Computed values

α-quartz SiO2(10-10) at 7.6 vicinal silanol groups/nm², etch step (*O)2SiF2 + Cl2(g) → (*O)SiClF2 + *OCl (Cl2 breaking the Si-O back bond; once the site has reacted with 1 HF), cell area 1.31 nm²; HSE06-D3(BJ)//r2SCAN+rVV10 (remark: not checked against measurements); adsorption energy before reaction (negative if bound): -0.33 eV; reaction energy (from the separated reactants to the product): 2.10 eV; reaction energy (from the separated reactants to the product, at the best site found): 1.75 eV
H-Ge(110) surface with each top Ge atom singly terminated, etch step (*Ge)(*GeH)2Ge(OCH3) + H2O(g) → (*Ge)(*GeH)Ge(OCH3)(OH) + *GeH2 (H2O breaking the Ge-Ge chain bond), cell area 1.36 nm²; rev-vdW-DF2//r2SCAN+rVV10 (remark: not checked against measurements); adsorption energy before reaction (negative if bound): -0.25 eV; reaction energy (from the separated reactants to the product): 0.98 eV